{"compound": "aqueous conversion of [Cd(C3H4N2)(OH)(H2O)4]⁺ (octahedral, singlet, ligand bound by 1 ring N, protonated at ring N) to [Cd(C3H4N2)(OH)(H2O)2]⁺ (tetrahedral, singlet, ligand bound by 1 ring N, protonated at ring N)", "system": "balanced by liquid water; ligand, in any protonation state: imidazole", "method": "PBE0-D3(BJ)/SMD//B3LYP-D4 with no outer waters", "remark": "not checked against measurements", "ΔG° at 25 °C [kJ/mol]": -5.6}
{"compound": "aqueous conversion of [Zn(CN)(H2O)5]⁺ (octahedral, singlet, ligand bound by 1 C) to [Zn(CN)(H2O)3]⁺ (tetrahedral, singlet, ligand bound by 1 C)", "system": "balanced by liquid water; ligand, in any protonation state: cyanide", "method": "PBE0-D3(BJ)/SMD//B3LYP-D4 with no outer waters", "remark": "not checked against measurements", "ΔG° at 25 °C [kJ/mol]": -2.6}
{"compound": "aqueous conversion of [In(C6H5O7)(H2O)3] (octahedral, singlet, ligand bound by 1 alcohol O and 2 carboxyl O, protonated at carboxyl O) to [In(C6H6O7)(OH)(H2O)2] (octahedral, singlet, ligand bound by 1 alcohol OH and 2 carboxyl O, protonated at carboxyl O and coordinated alcohol O)", "system": "balanced by liquid water; ligand, in any protonation state: citrate", "method": "PBE0-D3(BJ)/SMD//B3LYP-D4 with no outer waters", "remark": "not checked against measurements", "ΔG° at 25 °C [kJ/mol]": 20.0}
{"compound": "aqueous conversion of [Zr(H2NSO3)(OH)3(H2O)3] (capped octahedral, singlet, ligand bound by 1 sulfuryl O) to [Zr(H2NSO3)(OH)3(H2O)2] (octahedral, singlet, ligand bound by 1 sulfuryl O)", "system": "balanced by liquid water; ligand, in any protonation state: sulfamate", "method": "ωB97M-V/SMD//B3LYP-D4 with 12 explicit outer waters and a learned potential's vibrations", "remark": "not checked against measurements; unsure by about 10 kJ/mol", "ΔG° at 25 °C [kJ/mol]": 9.0}
{"compound": "the aqueous conversion of [In(C2H3N3)2(H2O)4]³⁺ (octahedral, singlet, ligand bound by 2 ring N, protonated at ring N ×2) to [In(C2H3N3)2(H2O)5]³⁺ (pentagonal bipyramidal, singlet, ligand bound by 2 ring N, protonated at ring N ×2)", "system": "balanced by liquid water; ligand, in any protonation state: 1,2,4-triazole", "method": "ωB97M-V/SMD//B3LYP-D4 with 12 explicit outer waters and a learned potential's vibrations", "remark": "not checked against measurements; unsure by about 10 kJ/mol", "ΔG° at 25 °C [kJ/mol]": 5.0}
{"compound": "aqueous conversion of [Zr(NO3)(OH)3(H2O)2] (distorted octahedral, singlet, ligand bound by 1 O) to [Zr(NO3)(OH)3(H2O)3] (capped octahedral, singlet, ligand bound by 1 O)", "system": "balanced by liquid water; ligand, in any protonation state: nitrate", "method": "r2SCAN-D4/SMD//B3LYP-D4 with no outer waters", "remark": "not checked against measurements", "ΔG° at 25 °C [kJ/mol]": 22.0}
{"compound": "aqueous conversion of [VO2(H2PO4)(H2O)3] (distorted octahedral, singlet, ligand bound by 1 phosphoryl O, protonated at phosphoryl O ×2) to [VO(H2PO4)(OH)2] (tetrahedral, singlet, ligand bound by 1 phosphoryl O, protonated at phosphoryl O ×2)", "system": "balanced by liquid water; ligand, in any protonation state: phosphate", "method": "ωB97M-V/SMD//B3LYP-D4 with no outer waters", "remark": "not checked against measurements", "ΔG° at 25 °C [kJ/mol]": -19.2}
{"compound": "aqueous conversion of [Zn(N2H4)(H2O)5]²⁺ (octahedral, singlet, ligand bound by 1 amine N) to [Zn(N2H4)(H2O)4]²⁺ (trigonal bipyramidal, singlet, ligand bound by 1 amine N)", "system": "balanced by liquid water; ligand, in any protonation state: hydrazine", "method": "PBE0-D3(BJ)/SMD//B3LYP-D4 with no outer waters", "remark": "not checked against measurements", "ΔG° at 25 °C [kJ/mol]": 4.7}
{"compound": "the aqueous conversion of [FeF(OH)(H2O)4]⁺ (octahedral, sextet) to [FeF(OH)(H2O)3]⁺ (trigonal bipyramidal, sextet)", "system": "balanced by liquid water", "method": "LC-ωPBE-D3(BJ)/SMD//B3LYP-D4 with no outer waters", "remark": "not checked against measurements", "ΔG° at 25 °C [kJ/mol]": 13.7}
{"compound": "aqueous conversion of [In(C2O4)(OH)(H2O)3] (octahedral, singlet, ligand bound by 2 carboxyl O) to [In(C2O4)(OH)(H2O)4] (pentagonal bipyramidal, singlet, ligand bound by 2 carboxyl O)", "system": "balanced by liquid water; ligand, in any protonation state: oxalate", "method": "LC-ωPBE-D3(BJ)/SMD//B3LYP-D4 with no outer waters", "remark": "not checked against measurements", "ΔG° at 25 °C [kJ/mol]": 22.5}
{"compound": "aqueous conversion of [Cu(SO3)(H2O)3] (square pyramidal, doublet, ligand bound by 2 O) to [Cu(SO3)(H2O)4] (trigonal bipyramidal, doublet, ligand bound by 1 S)", "system": "balanced by liquid water; ligand, in any protonation state: sulfite", "method": "r2SCAN-D4/SMD//B3LYP-D4 with no outer waters", "remark": "not checked against measurements", "ΔG° at 25 °C [kJ/mol]": -3.7}
{"compound": "aqueous conversion of [Hf(OH)5(H2O)]⁻ (octahedral, singlet) to [Hf(OH)5(H2O)2]⁻ (pentagonal bipyramidal, singlet)", "system": "liquid water as the balancing species", "method": "ωB97M-V/SMD//B3LYP-D4 with no outer waters", "remark": "not checked against measurements", "ΔG° at 25 °C [kJ/mol]": 31.8}
{"compound": "aqueous conversion of [Y(OH)(H2O)7]²⁺ (dodecahedral, singlet) to [Y(OH)(H2O)8]²⁺ (tricapped trigonal prismatic, singlet)", "system": "liquid water as the balancing species", "method": "ωB97M-V/SMD//B3LYP-D4 with 12 explicit outer waters and a learned potential's vibrations", "remark": "not checked against measurements; unsure by about 10 kJ/mol", "ΔG° at 25 °C [kJ/mol]": 16.0}
{"compound": "aqueous conversion of [Fe(C2H6O7P2)(H2O)4] (octahedral, quintet, ligand bound by 2 phosphoryl O, protonated at alcohol O and phosphoryl O ×2) to [Fe(C2H6O7P2)(H2O)5] (octahedral, quintet, ligand bound by 1 phosphoryl O, protonated at alcohol O and phosphoryl O ×2)", "system": "balanced by liquid water; ligand, in any protonation state: 1-hydroxyethane-1,1-diphosphonate", "method": "ωB97M-V/SMD//B3LYP-D4 with 12 explicit outer waters and a learned potential's vibrations", "remark": "not checked against measurements; unsure by about 10 kJ/mol", "ΔG° at 25 °C [kJ/mol]": 33.0}
{"compound": "the aqueous conversion of [Cu(C6H5N3)(H2O)2]⁺ (distorted T-shaped, singlet, ligand bound by 1 ring N, protonated at ring N) to [Cu(C6H5N3)(H2O)]⁺ (linear, singlet, ligand bound by 1 ring N, protonated at ring N)", "system": "balanced by liquid water; ligand, in any protonation state: benzotriazole", "method": "ωB97M-V/SMD//B3LYP-D4 with no outer waters", "remark": "not checked against measurements", "ΔG° at 25 °C [kJ/mol]": 2.3}
{"compound": "the aqueous conversion of [Zr(C2H4NO2)(OH)3(H2O)] (distorted octahedral, singlet, ligand bound by 1 amine N and 1 carboxyl O) to [Zr(C2H4NO2)(OH)3(H2O)2] (capped octahedral, singlet, ligand bound by 1 amine N and 1 carboxyl O)", "system": "balanced by liquid water; ligand, in any protonation state: glycinate", "method": "r2SCAN-D4/SMD//B3LYP-D4 with no outer waters", "remark": "not checked against measurements", "ΔG° at 25 °C [kJ/mol]": 11.1}
{"compound": "the aqueous conversion of [Pb(OH)(H2O)4]⁺ (roughly square pyramidal, singlet) to [Pb(OH)(H2O)3]⁺ (seesaw, singlet)", "system": "balanced by liquid water", "method": "r2SCAN-D4/SMD//B3LYP-D4 with no outer waters", "remark": "not checked against measurements", "ΔG° at 25 °C [kJ/mol]": -7.4}
{"compound": "aqueous conversion of [HfCl(OH)(H2O)6]²⁺ (dodecahedral, singlet) to [HfCl(OH)(H2O)5]²⁺ (pentagonal bipyramidal, singlet)", "system": "liquid water as the balancing species", "method": "ωB97M-V/SMD//B3LYP-D4 with no outer waters", "remark": "not checked against measurements", "ΔG° at 25 °C [kJ/mol]": -3.5}
{"compound": "the aqueous conversion of [TiO(C2H3O2)(OH)2(H2O)2]⁻ (distorted octahedral, singlet, ligand bound by 1 carboxyl O) to [TiO(C2H3O2)(OH)2]⁻ (tetrahedral, singlet, ligand bound by 1 carboxyl O)", "system": "balanced by liquid water; ligand, in any protonation state: acetate", "method": "r2SCAN-D4/SMD//B3LYP-D4 with no outer waters", "remark": "not checked against measurements", "ΔG° at 25 °C [kJ/mol]": -3.9}
{"compound": "aqueous conversion of [Ti(H2NSO3)(OH)3(H2O)2] (distorted octahedral, singlet, ligand bound by 1 amide N) to [Ti(H2NSO3)(OH)3(H2O)2] (octahedral, singlet, ligand bound by 1 sulfuryl O)", "system": "ligand, in any protonation state: sulfamate", "method": "ωB97M-V/SMD//B3LYP-D4 with no outer waters", "remark": "not checked against measurements", "ΔG° at 25 °C [kJ/mol]": -10.7}
{"compound": "aqueous conversion of [La(OH)2(H2O)5]⁺ (distorted pentagonal bipyramidal, singlet) to [La(OH)2(H2O)4]⁺ (octahedral, singlet)", "system": "liquid water as the balancing species", "method": "ωB97M-V/SMD//B3LYP-D4 with no outer waters", "remark": "not checked against measurements", "ΔG° at 25 °C [kJ/mol]": -7.0}
{"compound": "the aqueous conversion of [Sr(NH3)(H2O)8]²⁺ (tricapped trigonal prismatic, singlet) to [Sr(NH3)(H2O)7]²⁺ (square antiprismatic, singlet)", "system": "balanced by liquid water", "method": "r2SCAN-D4/SMD//B3LYP-D4 with no outer waters", "remark": "not checked against measurements", "ΔG° at 25 °C [kJ/mol]": -6.4}
{"compound": "the aqueous conversion of [Hg(NH2OH)(H2O)5]²⁺ (distorted octahedral, singlet, ligand bound by 1 amine N, protonated at O on N) to [Hg(NH2OH)(H2O)4]²⁺ (trigonal bipyramidal, singlet, ligand bound by 1 amine N, protonated at O on N)", "system": "balanced by liquid water; ligand, in any protonation state: hydroxylamine", "method": "ωB97M-V/SMD//B3LYP-D4 with no outer waters", "remark": "not checked against measurements", "ΔG° at 25 °C [kJ/mol]": 4.3}
{"compound": "aqueous conversion of [Y(C2O4)(H2O)7]⁺ (tricapped trigonal prismatic, singlet, ligand bound by 2 carboxyl O) to [Y(C2O4)(H2O)6]⁺ (square antiprismatic, singlet, ligand bound by 2 carboxyl O)", "system": "balanced by liquid water; ligand, in any protonation state: oxalate", "method": "r2SCAN-D4/SMD//B3LYP-D4 with no outer waters", "remark": "not checked against measurements", "ΔG° at 25 °C [kJ/mol]": -15.2}
{"compound": "aqueous conversion of [CeF3(OH)]⁻ (tetrahedral, doublet) to [CeF3(OH)(H2O)2]⁻ (octahedral, doublet)", "system": "liquid water as the balancing species", "method": "r2SCAN-D4/SMD//B3LYP-D4 with no outer waters", "remark": "not checked against measurements; Ce's f orbital was held fixed, which can move it by several kJ/mol", "ΔG° at 25 °C [kJ/mol]": 0.4}
{"compound": "aqueous conversion of [Ru(NO3)(H2O)5]⁺ (octahedral, singlet, ligand bound by 1 O) to [Ru(NO3)(H2O)4]⁺ (octahedral, singlet, ligand bound by 2 O)", "system": "balanced by liquid water; ligand, in any protonation state: nitrate", "method": "r2SCAN-D4/SMD//B3LYP-D4 with no outer waters", "remark": "not checked against measurements", "ΔG° at 25 °C [kJ/mol]": 7.4}
{"compound": "aqueous conversion of [Ce(C2H3O2)2(H2O)6]⁺ (capped square antiprismatic, doublet, ligand bound by 3 carboxyl O) to [Ce(C2H3O2)2(H2O)6]⁺ (bicapped square antiprismatic, doublet, ligand bound by 4 carboxyl O)", "system": "ligand, in any protonation state: acetate", "method": "r2SCAN-D4/SMD//B3LYP-D4 with no outer waters", "remark": "not checked against measurements; Ce's f orbital was held fixed, which can move it by several kJ/mol", "ΔG° at 25 °C [kJ/mol]": 7.4}
{"compound": "aqueous conversion of [Ni(C3H2O4)2(H2O)2]²⁻ (octahedral, triplet, ligand bound by 4 carboxyl O) to [Ni(C3H2O4)2]²⁻ (square planar, singlet, ligand bound by 4 carboxyl O)", "system": "balanced by liquid water; ligand, in any protonation state: malonate", "method": "r2SCAN-D4/SMD//B3LYP-D4 with no outer waters", "remark": "not checked against measurements", "ΔG° at 25 °C [kJ/mol]": 50.4}
{"compound": "the aqueous conversion of C4H5O6⁻ (singlet, protonated at alcohol O ×2 and carboxyl O) to C4H5O6⁻ (singlet, closed by a hydrogen bond from an acidic OH to another of its oxygens, protonated at alcohol O ×2 and carboxyl O)", "system": "ligand, in any protonation state: L-tartrate", "method": "ωB97M-V/SMD//B3LYP-D4 with 12 explicit outer waters and a learned potential's vibrations", "remark": "not checked against measurements; unsure by about 10 kJ/mol", "ΔG° at 25 °C [kJ/mol]": 14.0}
{"compound": "aqueous conversion of [Ti(H3SiO4)(OH)3(H2O)2] (distorted octahedral, singlet, ligand bound by 1 O, protonated at O ×3) to [Ti(H3SiO4)(OH)3] (tetrahedral, singlet, ligand bound by 1 O, protonated at O ×3)", "system": "balanced by liquid water; ligand, in any protonation state: silicate", "method": "PBE0-D3(BJ)/SMD//B3LYP-D4 with no outer waters", "remark": "not checked against measurements", "ΔG° at 25 °C [kJ/mol]": -12.8}
{"compound": "aqueous conversion of [Ru(C2H4NO2)(H2O)4]²⁺ (octahedral, doublet, ligand bound by 1 amine N and 1 carboxyl O) to [Ru(C2H5NO2)(OH)(H2O)4]²⁺ (octahedral, doublet, ligand bound by 1 carboxyl O, protonated at amine N)", "system": "balanced by liquid water; ligand, in any protonation state: glycinate", "method": "LC-ωPBE-D3(BJ)/SMD//B3LYP-D4 with no outer waters", "remark": "not checked against measurements", "ΔG° at 25 °C [kJ/mol]": 31.7}
{"compound": "aqueous conversion of [Co(C2H2O2S)(H2O)4] (octahedral, quartet, ligand bound by 1 carboxyl O and 1 thiol S) to [Co(C2H2O2S)(H2O)5] (octahedral, quartet, ligand bound by 1 thiol S)", "system": "balanced by liquid water; ligand, in any protonation state: thioglycolate", "method": "PBE0-D3(BJ)/SMD//B3LYP-D4 with no outer waters", "remark": "not checked against measurements", "ΔG° at 25 °C [kJ/mol]": 29.9}